Calculations on Cs2AuBr4 (P4/mmm) with r²SCAN+rVV10 shifted to the HSE06 gap yield a calculated absorption threshold measured from the band-gap energy of 0.05 eV, an energy at which direct absorption first reaches 10 per micrometre of 1.45 eV, a direct contribution to the absorption coefficient at 589 nm of 0.00 per μm and a theoretical maximum power conversion efficiency of a 0.5 μm thick solar cell from direct absorption of 11.9 %.
With r²SCAN shifted to the HSE06 gap, we obtain for Ac3Ta2O2N5 (I4/mmm) a calculated absorption threshold measured from the band-gap energy of 0.22 eV, an energy at which direct absorption first reaches 10 per micrometre of 2.58 eV, a direct contribution to the absorption coefficient at 589 nm of 7.9 per μm and a theoretical maximum power conversion efficiency of a 0.5 μm thick solar cell from direct absorption of 26.0 %.
With r²SCAN shifted to the HSE06 gap, we obtain for CuInHfSe3 (Cmcm) a calculated absorption threshold measured from the band-gap energy of 0.09 eV, an energy at which direct absorption first reaches 10 per micrometre of 2.26 eV, a direct contribution to the absorption coefficient at 589 nm of 6.4 per μm and a theoretical maximum power conversion efficiency of a 0.5 μm thick solar cell from direct absorption of 30.4 %.
With r²SCAN+rVV10 shifted to the HSE06 gap, we obtain for Ge3As2Te6 (#166) a calculated absorption threshold measured from the band-gap energy of 0.15 eV, an energy at which direct absorption first reaches 10 per micrometre of 0.80 eV, a direct contribution to the absorption coefficient at 589 nm of 140 per μm and a theoretical maximum power conversion efficiency of a 0.5 μm thick solar cell from direct absorption of 9.5 %.
Calculations on BaSbO3 (#12) with r²SCAN shifted to the HSE06 gap yield a calculated absorption threshold measured from the band-gap energy of 1.20 eV, an energy at which direct absorption first reaches 10 per micrometre of 2.72 eV, a direct contribution to the absorption coefficient at 589 nm of 0.00 per μm and a theoretical maximum power conversion efficiency of a 0.5 μm thick solar cell from direct absorption of 4.1 %.
Calculations on Tl3La2DyTe6 (#12) with r²SCAN+rVV10 shifted to the HSE06 gap (remark: 4f levels left out) yield a calculated absorption threshold measured from the band-gap energy of 1.18 eV, an energy at which direct absorption first reaches 10 per micrometre of 2.88 eV, a direct contribution to the absorption coefficient at 589 nm of 0.018 per μm and a theoretical maximum power conversion efficiency of a 0.5 μm thick solar cell from direct absorption of 6.4 %.
With r²SCAN shifted to the HSE06 gap, we obtain for ordered Hg0.5Cd0.5O (#12) a calculated absorption threshold measured from the band-gap energy of 0.62 eV, an energy at which direct absorption first reaches 10 per micrometre of 3.95 eV, a direct contribution to the absorption coefficient at 589 nm of 0.19 per μm and a theoretical maximum power conversion efficiency of a 0.5 μm thick solar cell from direct absorption of 11.0 %.
Calculations on Na3Dy2TmTe6 (#12) with r²SCAN+rVV10 shifted to the HSE06 gap (remark: 4f levels left out) yield a calculated absorption threshold measured from the band-gap energy of 1.13 eV, an energy at which direct absorption first reaches 10 per micrometre of 3.00 eV, a direct contribution to the absorption coefficient at 589 nm of 0.00 per μm and a theoretical maximum power conversion efficiency of a 0.5 μm thick solar cell from direct absorption of 3.2 %.
Calculations on SrRuF6 (#2) with r²SCAN shifted to the HSE06 gap yield a calculated absorption threshold measured from the band-gap energy of 0.14 eV, an energy at which direct absorption first reaches 10 per micrometre of 5.89 eV, a direct contribution to the absorption coefficient at 589 nm of 0.00 per μm and a theoretical maximum power conversion efficiency of a 0.5 μm thick solar cell from direct absorption of 4.4 %.
With r²SCAN shifted to the HSE06 gap + spin-orbit coupling, we obtain for Cs3Na2NpS6 (C2/m) a calculated absorption threshold measured from the band-gap energy of 0.00 eV, an energy at which direct absorption first reaches 10 per micrometre of 2.38 eV, a direct contribution to the absorption coefficient at 589 nm of 1.2 per μm and a theoretical maximum power conversion efficiency of a 0.5 μm thick solar cell from direct absorption of 28.6 %.
Calculations on ordered In0.5Ga0.5N (#122) with r²SCAN shifted to the HSE06 gap yield a calculated absorption threshold measured from the band-gap energy of 0.04 eV, an energy at which direct absorption first reaches 10 per micrometre of 2.63 eV, a direct contribution to the absorption coefficient at 589 nm of 7.0 per μm and a theoretical maximum power conversion efficiency of a 0.5 μm thick solar cell from direct absorption of 30.5 %.
With r²SCAN shifted to the HSE06 gap, we obtain for NdTbCu2O2Se2 (P4mm) (remark: 4f levels left out) a calculated absorption threshold measured from the band-gap energy of 0.06 eV, an energy at which direct absorption first reaches 10 per micrometre of 3.45 eV, a direct contribution to the absorption coefficient at 589 nm of 0.00 per μm and a theoretical maximum power conversion efficiency of a 0.5 μm thick solar cell from direct absorption of 12.1 %.